YAuAg (space group Cmcm) by DFT-PBEsol → longitudinal speed of sound in a polycrystal 3.738 km/s, transverse speed of sound in a polycrystal 1.787 km/s, elastic Debye temperature 217.6 K
Sc9NiPd2 (space group Immm) by DFT-PBEsol → longitudinal speed of sound in a polycrystal 5.243 km/s, transverse speed of sound in a polycrystal 2.989 km/s, elastic Debye temperature 364.6 K
W6PtAl (space group Pm-3) by PET-MAD-S 1.6 (machine-learned potential) → longitudinal speed of sound in a polycrystal 4.897 km/s, transverse speed of sound in a polycrystal 2.787 km/s, elastic Debye temperature 368.8 K
TiHfW2N4 (space group Pmm2) by DFT-PBEsol → longitudinal speed of sound in a polycrystal 6.904 km/s, transverse speed of sound in a polycrystal 4.097 km/s, elastic Debye temperature 621.2 K